Calculated properties

* KNa in Pm-3m: GGA-PBEsol (remark: doubtful) ΔE$_{mix}$ vs. Im$\bar{3}$m K and Im$\bar{3}$m Na 15.56 meV/atom